DFT results

HISS run on hexagonal Ti4CrAlC2 in P-6m2 finished: net magnetic moment μ = 0.27 μB/atom
r2SCAN+SOC run on Ta4CN in C2/m, neutral N-on-C antisite, 36-atom cell finished: mean density of states in a window of roughly ±0.4 eV centred on EF = 0.381 states/eV per atom
PBEsol+D3(BJ) run on orthorhombic Cs2Li3GaO4 in Ibam, neutral point defect V_Li (site 1 of 2), cell size N_atoms = 40 finished: cell spin magnetic moment = 1 Bohr magnetons, largest local magnetic moment (spin contribution) = 0.107 Bohr magnetons
GGA-PBEsol run on Cu4TeSe5 in Pmmn, P substituting for Se (next to 4 Cu), 1 in 20 finished: mean density of states in a window of roughly ±0.4 eV centred on EF = 0.540 states/eV per atom
LDA run on Mg3ZnAl3Ge2 in P31m, neutral Al vacancy, 27-atom cell finished: mean density of states in a window of roughly ±0.4 eV centred on EF = 0.292 states/eV per atom
SevenNet-0 (machine-learned potential) run on cubic NbIr3 in Pm-3m, point defect Cd_Ir, 1 in every 24 substituted finished: energy of substitution = 1.52 eV
HSE run on trigonal Ba3CaIr2O9 in P-3m1 finished: near-EF spin polarization = -99.98 %, largest local magnetic moment (spin contribution) = 0.994 Bohr magnetons
HSEsol run on hexagonal CsLuTe2 in P6_3/mmc finished: theoretical largest energy gap near the Fermi level = 1.899 eV, theoretical gap between the highest occupied and lowest unoccupied levels = 1.899 eV